At the r²SCAN+rVV10 level, P2 S7 (P2$_1$/c) shows an electron occupation of the 3p subshell per phosphorus atom of 2.8, an electron occupation of the 3p subshell per sulfur atom of 4.3 and an occupied S 3p band centre relative to the VBM of -2.77 eV. At the r2SCAN meta-GGA level, Rb2Tl4O7 (P-31m) shows an electron occupation of the 2p subshell per oxygen atom of 5.0 and an occupied O 2p band centre relative to the VBM of -1.63 eV. At the r2SCAN meta-GGA level, Eu2 Pt3 Sn5 (Cmc2$_1$) shows an electron occupation of the 5s subshell per tin atom of 1.4, a centre of gravity of the occupied Sn 5s states with respect to the Fermi energy of -7.60 eV, an electron occupation of the 5p subshell per tin atom of 2.5 and a centre of gravity of the occupied Sn 5p states with respect to the Fermi energy of -3.33 eV. According to r²SCAN+U, Cr1 Cu2 O24 P6 Ti3 (P1) has an electron occupation of the 3p subshell per phosphorus atom of 1.0, a centre of gravity of the occupied P 3p states with respect to the Fermi energy of -6.99 eV, an electron occupation of the 2p subshell per oxygen atom of 5.0 and a centre of gravity of the occupied O 2p states with respect to the Fermi energy of -4.74 eV.